Calculated properties

## the first transition state in the aqueous cleavage of the Sc-N bond of Sc(OH)2(H2O)-NHSc(OH)2(H2O) (a cluster model of ScN) by HF, 3 further explicit waters, etchant at 1 mol/L, a path on which the metal first binds the new group; at this point: Sc-F forms
B3LYP-D4/C-PCM results
magnitude of the imaginary frequency: 126 cm-1
Sc-F distance (forming bond): 2.729 Å

## MoI₄ + HCl → MoClI₃ + HI TS (protolysis, gas phase), S = 1 pathway
ωB97X-D3(BJ) results
magnitude of the imaginary frequency: 324 cm-1
total Hirshfeld charge on the first reactant's atoms: -0.09 e
net spin population on the first reactant's atoms: 1.98